cubic ordered Na3OBr0.5Cl0.5 (space group Fm-3m), Se_{Cl} center, on 1 of 4 sublattice sites by DFT (PBE) → net spin magnetization integrated over the cell 1 μ_B, largest single-site spin moment (m_max) 0.215 μ_B
rhombohedral ordered In0.5Ga0.5N (space group R3m), C_{N} center (next to 1 Ga and 3 In), on 1 of 14 sublattice sites by DFT (PBE) (remark: doubtful: the moment doesn't fit the electron count, so bands are partly filled on this k-mesh) → net spin magnetization integrated over the cell 0.852 μ_B, largest single-site spin moment (m_max) 0.212 μ_B
SiO2 (space group C2), Ga substituting for Si (site 2 of 3), 1 in 8 by DFT (PBE) → net spin magnetization integrated over the cell 1 μ_B, largest single-site spin moment (m_max) 0.111 μ_B
LiPSe2 (space group Cc), I substituting for Se (2-fold site), under +2.4% of biaxial strain in the (100) plane (on the ordered crystal's own axes), 1 in 16 by HSE03 (remark: doubtful) → net spin magnetization integrated over the cell 0.500 μ_B, largest single-site spin moment (m_max) 0.084 μ_B